Simulation summary

compound & system & theory & longest distance from Se to its first shell of neighbours [Å] & strain normal to the (100) plane [%] \\
\hline
enargite-type copper selenophosphate & biaxially strained by +0.5% in the (100) plane & r2SCAN & 2.435 & -0.395 \\